First-principles data

Ca8Pt2Sn (space group C2/m) | r²SCAN | mean Bader charge (Ca) 1.19 e | mean Bader charge (Pt) -3.38 e | mean Bader charge (Sn) -2.78 e